{"compound": "the reaction N2H4* + Cl* → NH2NH* + HCl* on Ir(111) precovered with 7.8 Cl per nm²", "system": "1.03 nm² cell", "method": "rev-vdW-DF2", "remark": "the barrier may be too high, as the path starts above the reactants' lowest state; the layer rearranges into a higher form than its reference, and a lower one may exist; the search may have missed a lower arrangement of the layer", "N-H distance in the transition state (breaking bond) [Å]": 1.38, "H-Cl distance in the transition state (forming bond) [Å]": 1.49, "magnitude of the transition state's imaginary frequency (rigid slab) [cm-1]": 536, "net Bader charge on the adsorbate in the transition state [e]": -0.12, "zero-point correction to the forward barrier [eV]": -0.19}
{"compound": "the reaction N2H4* → NH2NH* + H* on Ru(10-15) precovered with 1.8 acac per nm²", "system": "1.69 nm² cell, acac: acetylacetonate", "method": "rev-vdW-DF2", "N-H distance in the transition state (breaking bond) [Å]": 1.53, "magnitude of the transition state's imaginary frequency (rigid slab) [cm-1]": 1193, "net Bader charge on the adsorbate in the transition state [e]": -0.11, "zero-point correction to the forward barrier [eV]": -0.25}